Computed values

Within r2SCAN0, SrLiP [P63/mmc] is found to have a computed smallest direct gap of 3.089 eV. Zr4N3 [R-3m] was studied in DFT-PBEsol, where its volume equals 13.5 Å³ per atom. Within GAM, NpH3 [P-3m1] is found to have a net magnetic moment μ of 0.00 μB per atom. V₄W₃ [R-3m, No. 166] was studied in DFT (r2SCAN), where its computed energy gap equals 0.00 eV.